Computed values

| Formula | Case | Functional | Remark | Quadrupole coupling C_Q of ¹⁷O [MHz] |
|---|---|---|---|---|
| amorphous InGaZnO4 | O atom (bonded to 2 Ga and 2 Zn; 3.98 Å from the defect) at interstitial H (charge -1; as a hydroxyl; nearest metals Zn at 2.1 Å, Ga at 2.4 Å, In at 2.5 Å, Zn at 2.6 Å and Zn at 2.7 Å) | HSE06 on r2SCAN geometries | such values missed their lab check; a learned potential made the glass; metals trap two of the electrons, and in HSE06 such forms are almost never as stable as charge +1; includes a lasting rearrangement of the glass | 2.25 |